Task: estimate the LAK on r2SCAN geometries result for an O atom (bonded to 2 In and 1 Ga at 1.88 to 2.19 Å) in low-density amorphous InGaZnO4 (4.75 g/cm³) (undefected host, quenched structure no. 4) (remark: such values missed their lab check; a learned potential made the glass).
Answer: nuclear quadrupole coupling constant C_Q of ¹⁷O 4.31 MHz

Q: What does LAK on r2SCAN geometries give for an O atom (bonded to 3 In; to 4 In without the defect; 3.80 Å from the defect) at an O vacancy (charge +2; the missing O was bonded to 3 In; nearest metals In at 2.3 Å, In at 2.3 Å, In at 2.5 Å, In at 3.1 Å and In at 3.2 Å) in a-InGaZnO (In:Ga:Zn = 10:1:1) (remark: such values missed their lab check; a learned potential made the glass; the sign means little, as η is near 1)?
A: The nuclear quadrupole coupling constant C_Q of ¹⁷O is -3.89 MHz.